First-principles data

[r²SCAN+rVV10//rev-vdW-DF2] reaction Pt(CH3)2(cod)* + H* → Pt(CH3)(cod)* + CH4* on Pt(111), cod: 1,5-cyclooctadiene (remark: the same calculation in rev-vdW-DF2 missed its lab check): E_act vs. separately adsorbed reactants = 0.91 eV
[RPBE//rev-vdW-DF2] reaction HCl* + O* → OH* + Cl* on Al/Cu-terminated θ-CuAl2(101): E_act vs. separately adsorbed reactants = 0.16 eV
[optB88-vdW//rev-vdW-DF2] reaction Rh(C2H4)2(acac)* + O* → Rh(C2H4)2* + CH3C(O)2CHC(CH3)O* on Rh(100), acac: acetylacetonate (remark: the same calculation in rev-vdW-DF2 missed its lab check; only an estimate, as no saddle converged): E_act vs. separately adsorbed reactants = 1.76 eV
[RPBE//rev-vdW-DF2] surface reaction NH2_ads + O_ads → NH_ads + OH_ads on Si-terminated Mo5Si3(110): E_act vs. separately adsorbed reactants = 1.85 eV